formula, symmetry, case, method, remark, result
free-standing (211) slab of antipolar orthorhombic (Pbca) HfO2 with 5 cation layers, -, "indexed in a 10.0 × 5.2 × 5.0 Å basis, double-sided HF adsorption, 3 per side per 89 Å² cell", r²SCAN+rVV10, not checked against measurements, "mean cation–anion bond length in cation layer 1 (numbered from the surface, average of the two faces) 2.117 Å; mean cation–anion bond length in cation layer 2 (numbered from the surface, average of the two faces) 2.132 Å; mean cation–anion bond length in cation layer 3 (numbered from the surface, average of the two faces) 2.132 Å"
reaction Co(CO)3(NO)(g) → Co(s) + 3 CO(g) + NO(g), -, -, ωB97M-V with measured sublimation enthalpies, this method missed its lab check, enthalpy of reaction at 298 K 0.49 eV
bare Ru(0001) substrate, -, "ordered monolayer of the thiol C6H5F9S (R-SH → RS* + ½ H2, R = 1H,1H,2H,2H-perfluorohexyl), 2.65 molecules/nm², 1 per cell", rev-vdW-DF2, this kind of calculation missed its lab check, "monolayer height, measured from the uncoated surface's highest atom to the molecules' highest atom with H omitted 7.9 Å"
the reaction Al(CH3CH(CH2)CH3)2(Me-amd)* → Al(CH3CH(CH2)CH3)(Me-amd)* + CH3CH(CH2)CH3* on Al/Sc-terminated Al3Sc(111), -, "Me-amd: N,N'-dimethylacetamidinate", harmonic transition-state theory on rev-vdW-DF2, this method missed its lab check on barriers, log10 of the reaction probability per incident gas molecule at 300 °C -0.8
P21/c monoclinic phase of Hf0.5Zr0.5O2 with Y dopants on 12.5% of cation sites and Mo co-dopants on 6.25%, -, "fully relaxed, single Hf13Zr13Y4Mo2O64 SQS", HSE06, not checked against measurements, calculated band-gap energy (counting any defect levels) 3.2 eV
ruthenium monosilicide (RuSi), Pm-3m, "under uniaxial strain perpendicular to (110), in-plane lattice parameters fixed", r²SCAN, past the first instability in r2SCAN, minimum Si–Si distance at maximum stress among atoms that are neighbors in the unstrained crystal 2.91 Å; d_max(Si–Si) at peak stress over the neighbour pairs of the undeformed lattice 3.23 Å
β-Si3N4(10-10) with 4.5 NH2 and 4.5 NH per nm², -, "band of the symmetric N-H stretch of hydrogen-bonded NH2 bonded to Si (one mode per cell) at the reacting site after the step N-H* + SiMe3(NMe2) → N-SiMe3* + HNMe2, 1.3 nm² cell", HSE06-D3(BJ), the product may have lower forms, bond length averaged over the stretching bonds 1.015 Å
missing N atom near the interface of an Al2O3 film on Al0.25Ga0.75N(0001), -, "Al0.25Ga0.75N side of interface 2, the N-face (000-1) of Al0.25Ga0.75N facing Al2O3, 6.1 Å in, 1 Al and 3 Ga neighbours", TASK, one site in one model; one charge is only metastable; the same calculation in HSE06 missed its lab check, energy of the +2/+1 transition level relative to the valence-band edge of Al0.25Ga0.75N -0.03 eV
polar Pca2₁ phase of Hf0.5Zr0.5O2 with 3.12 cat.% Sr and compensating vacancies on 1.56% of O sites, -, "polar-phase (111) in-plane lattice, ε∥ = -2%, this phase in its lowest-energy epitaxial orientation, single quasirandom Zr16Hf15SrO63 supercell", r²SCAN+rVV10, -, volume per cation 32.99 Å³; mean of the two in-plane normal stresses (positive in tension) -8.1 GPa
Al(CH3)2Cl adsorbed on Al-terminated RuAl(100) precovered with 1.9 dmbd per nm², -, "1.61 nm² cell, dmbd: 2,3-dimethylbutadiene", rev-vdW-DF2, -, d_min(Al_ads-Al_surf) 2.57 Å; shortest Al–Ru bond length between adsorbate and surface 2.59 Å; shortest C–Al bond length between adsorbate and surface 2.21 Å; shortest Cl–Al bond length between adsorbate and surface 2.40 Å; d_max(Al-C) within the adsorbate 2.19 Å; aluminum–chlorine bond length in the adsorbate 2.38 Å
baddeleyite (zirconium oxide), -, "niobium-on-zirconium substitution neighboring a carbon-on-oxygen substitution, charge -2, spin 1/2, on the O site with 4 Zr at a mean 2.21 Å, about C1 symmetry, nucleus: O with 2 Zr at 2.03 to 2.12 Å and 1 Nb at 2.11 Å, 2.11 Å from the atom with the most spin", HSE06, -, smallest-magnitude principal value of the ¹⁷O hyperfine tensor -0.36 MHz; ¹⁷O principal hyperfine coupling constant (middle by magnitude) 5.41 MHz; ¹⁷O principal hyperfine coupling constant (largest in magnitude) 5.85 MHz; A_iso^core(¹⁷O) -0.03 MHz
amorphous In-Ga oxide (In:Ga = 1:5), -, "O atom (neighbours Ga at 1.91 Å (which has 4 O), Ga at 2.00 Å (5 O), In at 2.18 Å (5 O), In at 2.33 Å (6 O)), defect-free, quenched sample 5, 1 eV broadening, energy scale calibrated to ZnO's measured peak", r²SCAN with a full core hole, not checked against measurements; a learned potential made the glass, maximum cross-section σ_max of the 1st of 4 O K-edge absorption peaks 1.19 Mb; X-ray absorption cross-section σ at the 2nd of 4 O K-edge peaks 0.93 Mb; O K-edge XANES intensity at the top of peak 3 of 4 (as a cross section) 1.08 Mb; photoabsorption cross-section σ at O K-edge peak 4 of 4 0.37 Mb